Simulation summary

| formula | system | theory | shortest Mn–ligand bond distance among the carboxyl O donors [Å] | maximum Mn–O(carboxyl) bond distance [Å] | bond length from Mn to the ligand's alcohol OH [Å] | distance from Mn to the nearest coordinated water oxygen [Å] | Mn–H2O bond length (max) [Å] |
|---|---|---|---|---|---|---|---|
| uncharged aqueous species [Mn(C<sub>4</sub>H<sub>4</sub>O<sub>6</sub>)(H<sub>2</sub>O)<sub>3</sub>] | octahedral, sextet, ligand bound by 1 alcohol OH and 2 carboxyl O, protonated at alcohol O and coordinated alcohol O; ligand, in any protonation state: L-tartrate | B3LYP-D4/C-PCM with no outer waters | 2.145 | 2.159 | 2.269 | 2.206 | 2.229 |